Simulation summary

Crystal & Symmetry & System & Theory & Remark & Result \\
\hline
1T-nickel ditelluride & P$\bar{3}$m1, trigonal & +1.5% biaxial strain in the (10-10) plane, other dimensions held & PBE+D3(BJ) & - & frequency of the lowest Γ-point optical mode (negative values denote imaginary frequencies) 75.54 cm^-1 \\
WTaCN & Cm, monoclinic & +4.5% uniaxial strain along [010] & PBE & - & total DOS at the Fermi energy 0.094 states/eV per atom \\
MnNi3 & Pm-3m & -1.6% biaxial strain in the (110) plane & LDA & doubtful & total DOS at the Fermi energy 1.472 states/eV per atom \\
Ba2TiSnO6 & Fm-3m & -2.4% biaxial strain in the (001) plane & rigid-ion Morse (force field) & without LO-TO splitting & highest optical phonon frequency at Γ 842 cm^-1 \\
Al$_{8}$As$_{7}$Sb & Pm, monoclinic & +1% biaxial strain in the (001) plane & PBEsol & - & mean atomic volume 23.9 Å3/atom \\
SnGeSi2O8 & Pmmm & +3% biaxial strain in the (001) plane & r2SCAN & - & average electron effective mass 0.28 m_0 \\
Al$_{2}$Ni$_{9}$Nb & P4/mmm, tetragonal & +1.5% uniaxial strain along [100] & PBEsol & - & ΔE vs. the undeformed cell 1.320 meV atom⁻¹; σ$_{uniaxial}$ (tensile > 0) 2.744 GPa \\
WVN$_{2}$ & P6$_{3}$/mmc, hexagonal & - & PET-OMat-S (machine-learned potential) & without LO-TO splitting & highest optical phonon frequency at Γ 666 cm^-1 \\